## Ba3In2(PO4)4 (P21/c), electrons
r2SCAN+SOC results
maximum S²σ/τ at 300 K: 2.9 ×10¹⁰ W/(m K² s)
maximum S²σ/τ at 600 K: 8.1 ×10¹⁰ W/(m K² s)
maximum S²σ/τ at 900 K: 15 ×10¹⁰ W/(m K² s)

## BaSb2B4O12 (#15)
DFT-HSE06 results
clamped-ion dielectric permittivity ε(∞): 2.97
n: 1.72
optical birefringence: 0.090
sub-bandgap reflectance: 0.071
electronic polarizability: 21.2 Å³ per formula unit

## B2 ScPt (#221)
DFT-r2SCAN results
root-mean-square displacement of Sc along one axis at 298 K: 0.092 Å
root-mean-square displacement of Pt along one axis at 298 K: 0.148 Å

## SnSe2 (Fd-3m), holes
r2SCAN+SOC results
remark: The undoped crystal's own electrons and holes change the coefficient by 10 μV/K or more up to 10¹⁹ per cm³ at 600 K and up to 10²⁰ at 900 K, and the second set's often at heavier doping and lower temperature too. Those values, of which some even have their sign reversed, hang on the gap, and on giving electrons and holes the same relaxation time. r2SCAN usually makes a gap too narrow. HSE06 gives these bands a gap of 0.92 eV
Seebeck coefficient α for a doping density of 1e+18/cm³ at 600 K: 94 uV/K
Seebeck coefficient α for a doping density of 1e+19/cm³ at 600 K: 554 uV/K
Seebeck coefficient α for a doping density of 1e+20/cm³ at 600 K: 383 uV/K
Seebeck coefficient α for a doping density of 1e+21/cm³ at 600 K: 188 uV/K